Calculated properties

| crystal | system | functional | remark | result |
|---|---|---|---|---|
| a-HfO2 slab with 6.7 surface OH per nm² | reaction Si2H6 → SiH2(SiH3)* + H*, 1.19 nm² cell | r²SCAN+rVV10 | not checked against measurements; one patch of a glass that a learned potential made; other bonds change too | reaction energy (from the separated reactants to the adsorbed products, with the surface annealed) -0.07 eV |
| bare cubic TaN(100), distorted | reaction hexyne → C6H9* + H* (by C-H scission, on the surface's metal atoms; hexyne = 3-hexyne), 1.54 nm² cell | r²SCAN+rVV10 | a structure isn't fully relaxed; the ideal slab's distortion is peculiar to this cell | C-H distance at the transition state (a bond that the reaction breaks) 1.52 Å; lower bound on the transition state's imaginary frequency 1094 cm-1; zero-point correction to the transition-state energy (relative to the separated reactants) -0.13 eV |